Simulation summary

compound; symmetry; method; refractive index at long wavelengths; electronic permittivity; refractive index at 589 nm; onset of direct absorption at 1 per μm [eV]; calculated onset above band gap [eV]; onset of direct absorption at 10 per μm [eV]
sulvanite-type copper vanadium telluride; P-43m, #215; r2SCAN+rVV10 shifted to the HSE06 gap; 3.39; 11.5; 4.42; 1.63; 0.53; 1.74